Computed values

TASK gives a Ga dangling bond with three N back-bonds where Ge replaces the Ga, near the Si3N4/GaN interface on the polar faces (0.6 Å deep in GaN, interface 1, Ga-face (0001) GaN/Si3N4) (remark: one site in one model; shallow levels aren't counted) a stable defect charge at E_F − E_V = 0, with E_V that of GaN of 2 e and a stable defect charge state at E_F = E_C of GaN of 0.00 e.